Within LDA, the cesium manganese chloride Cs₃MnCl₅ [I4/mcm] is found to have a magnetic moment of 0.6 μB per atom.
Within mBEEF, Fe1 O9 Ru1 Sr3 Zr1 [P3m1] is found to have a magnetic moment of 0.3 μB per atom.